| Crystal | Symmetry | observed | Method | Remark | Formation energy [eV/atom] |
|---|---|---|---|---|---|
| ordered ZnSe₀.₂₅S₀.₇₅ | No. 215 | - | PET-MAD-S 1.6 (machine-learned potential) | - | -0.98 |
| Cu2 Nb1 Pt1 | No. 123 | - | DFT-r2SCAN | - | -0.02 |
| Hg3 S1 Te2 | No. 5 | - | DFT-r2SCAN | - | -0.18 |
| ordered Mo₀.₅W₀.₅V₄ | No. 2 | - | PET-OMat-S (machine-learned potential) | - | -0.04 |
| O4 Pb1 Pt1 | No. 109 | - | SevenNet-l3i5 (machine-learned potential) | - | -0.61 |
| O8 Sc1 Si2 Ta1 | No. 82 | - | DFT-PBEsol | - | -2.99 |
| ScPd2Ga2 | P-3m1 | - | revTPSS | - | -0.69 |
| ordered Ba₀.₅Sr₁.₅Zn | No. 99 | - | SevenNet-0 (machine-learned potential) | - | -0.17 |
| Be2 S4 Se1 Zn3 | No. 119 | - | MACE-MPA-0+D3(BJ) (machine-learned potential) | - | -0.89 |
| YPd5Sn | P4/mmm | - | DFT-PBEsol | - | -0.70 |
| Ba1 Cu1 | No. 166 | - | rev-vdW-DF2 | - | -0.10 |
| ordered Ge₀.₅Si₀.₅O₂ | No. 82 | - | mBEEF | - | -2.49 |
| Ge1 Hf2 N1 | No. 194 | - | SevenNet-0 (machine-learned potential) | - | -1.19 |
| Fe1 Mn2 Zn1 | No. 216 | - | DFT-r2SCAN | - | 0.16 |
| Br4 Hg1 Sn1 Tl2 | No. 12 | - | DFT-PBEsol | - | -0.76 |
| Al6 Fe1 Mn3 | No. 38 | - | AM05 | doubtful: it includes the strain energy of another functional's geometry | -0.25 |
| Cd2 Mg1 Se1 Te2 | No. 8 | - | DFT-r2SCAN | - | -0.81 |
| Au1 Ga1 Zr1 | No. 194 | - | DFT-HSE06 | doubtful: it includes the strain energy of another functional's geometry | -0.63 |
| Ta2VPt | P4/mmm | - | rev-vdW-DF2 | - | -0.34 |
| Cu1 In1 Y2 | No. 225 | - | DFT-r2SCAN | - | -0.41 |
| CuAl2Se4 | P-42m | - | DFT-r2SCAN | - | -0.75 |
| Sr₄Al₆O₁₂Te sodalite | - | - | DFT-PBEsol | - | -2.98 |
| cotunnite-type CaF₂ | - | CaF2 (fluorspar, Fm-3m): formation enthalpy -1214 kJ/mol, or -4.194 eV/atom | DFT-r2SCAN | - | -4.23 |
| N8 Sc5 Y3 | No. 99 | - | optB88-vdW | doubtful: it includes the strain energy of another functional's geometry | -2.06 |
| Al3 Ca3 Ge2 Zn1 | No. 189 | - | DFT-HSE06 | doubtful: it includes the strain energy of another functional's geometry | -0.46 |
| Al3 Ga1 N6 Y2 | No. 187 | - | RPA@r2SCAN | - | -1.06 |
| Pt4 Ru1 Ta1 | No. 216 | - | DFT (LDA) | doubtful: it includes the strain energy of another functional's geometry | 0.03 |
| Ge1 I2 Se1 Sr4 | No. 10 | - | DFT-HSE06 | - | -1.54 |
| Ag3 Te4 V1 | No. 215 | - | DFT-HSE06 | - | -0.26 |
| Al5 Co4 Ru1 | No. 123 | - | WC | doubtful: it includes the strain energy of another functional's geometry | -0.59 |
| Nb4Mn | I4/m | - | PET-OMat-S (machine-learned potential) | - | 0.01 |
| Hf2 O1 Sn2 | No. 164 | - | TPSS | - | -1.00 |